{"compound": "ScRhZnCd3", "space_group": "R3m", "method": "AM05", "remark": "doubtful: the cell and its end members may not have kept one structure", "mixing energy relative to ScRhZn4 and ScRhCd4 in the F-43m structure [meV per atom]": 32.28}
{"compound": "ScRhZn3Cd", "space_group": "R3m, rhombohedral", "method": "PET-OMAD-S (machine-learned potential)", "remark": "doubtful: the cell and its end members may not have kept one structure", "mixing energy relative to ScRhZn4 and ScRhCd4 in the F-43m structure [meV per atom]": 33.96}
{"compound": "ScRhZn2Cd2", "space_group": "Imm2", "method": "hybrid DFT (HSE06)", "remark": "doubtful: the cell and its end members may not have kept one structure", "mixing energy relative to ScRhZn4 and ScRhCd4 in the F-43m structure [meV per atom]": 43.83}